{"compound": "Al6CoCu2Rh", "space_group": "P3m1", "system": "Hg(Al) defect (next to 6 Al, 1 Co, 1 Cu and 3 Rh), sublattice concentration 1/18", "method": "DFT (PBEsol)", "DOS within ~0.4 eV of EF [states/eV per atom]": 0.386}
{"compound": "CNNbZr", "space_group": "Pmm2", "system": "Vac(Zr)× defect (next to 2 C and 4 N), cell size N_atoms = 32", "method": "optB88-vdW", "DOS within ~0.4 eV of EF [states/eV per atom]": 0.332}
{"compound": "AlGa3Zr3", "space_group": "C2/m", "method": "MS-B86bl", "DOS within ~0.4 eV of EF [states/eV per atom]": 0.493}
{"compound": "Rh3W", "space_group": "P6_3/mmc", "system": "Zn(Rh) defect, sublattice concentration 1/18", "method": "BEEF-vdW", "DOS within ~0.4 eV of EF [states/eV per atom]": 0.729}
{"compound": "Mg3ScZr2", "space_group": "C2/m", "system": "neutral Mg vacancy (next to 8 Mg, 2 Sc and 2 Zr), 36-atom cell", "method": "r²SCAN+D3(BJ)", "DOS within ~0.4 eV of EF [states/eV per atom]": 0.882}
{"compound": "Al2LaPt3", "space_group": "P6/mmm", "system": "Sn(Al) defect, sublattice concentration 1/12", "method": "r2SCAN meta-GGA", "DOS within ~0.4 eV of EF [states/eV per atom]": 0.357}
{"compound": "Al3LaPdPt3", "space_group": "P2/m", "method": "DFT (PBEsol)", "DOS within ~0.4 eV of EF [states/eV per atom]": 0.388, "mixing enthalpy with respect to R-3m LaPt4Al3 and R-3m LaPd4Al3 [meV atom⁻¹]": 22.17}
{"compound": "N5Ti3Zr2", "space_group": "Immm", "system": "B(i)× defect, cell size N_atoms = 50", "method": "r2SCAN meta-GGA", "DOS within ~0.4 eV of EF [states/eV per atom]": 0.384}